Computed values

N_O in amorphous In-Ga-Zn-O (In:Ga:Zn = 3:1:1), charge -1, as a nitride ion, with N bonded to Ga at 2.07 Å, In at 2.17 Å, In at 2.29 Å, In at 2.30 Å, In at 2.44 Å by r²SCAN (remark: a learned potential made the glass) => highest harmonic frequency from a partial Hessian of the defect atoms only 544 cm⁻¹, Bader effective charge of that N -1.58 e
short-circuited Pd(001)/BaTiO3(001)/Pd(001) capacitor with a tetragonal P4mm film, ferroelectric thickness 16 cation layers, lower face TiO2, upper face BaO, fcc palladium contacts strained to match it, ideally abrupt interfaces, one domain, P toward the top contact after switching on its own from the opposite direction by r2SCAN+rVV10 (remark: not checked against measurements) => out-of-plane internal field E_int in the film (positive if parallel to the polarization) 0.5 MV/cm